DFT results

## RuTi intermetallic (space group Pm-3m, no. 221), V_Ru–O complex, O with 1 Ru and 4 Ti neighbors, incl. Ru vacancy formation, μ_O from H2O with H2 as product, μ_Ru from pure Ru
r2SCAN+rVV10 on rescaled r2SCAN geometries results
remark: not checked against measurements
E_sol (no ZPE): 1.22 eV
solution energy with zero-point vibrational energy (ZPVE) evaluated at the r2SCAN level: 1.01 eV